Simulation summary

P on Si's site next to interstitial C in 4H-SiC (space group P63mc) was studied in HSE06 (remark: another spin is within 0.1 eV), where its net spin moment (charge +1) equals 2 μB.
Within r2SCAN with HSE06 band edges, a magnesium atom occupying a lanthanum lattice site in La$_{2}$O$_{4}$SeSi (space group Pbcm, #57) (Wyckoff position 4d (0.38, 0.54, 0.25)) (remark: further charges may be stable) is found to have a unpaired electrons (charge +1) of 0.00, a unpaired electrons (charge 0) of 1 and a unpaired electrons (charge -1) of 0.00.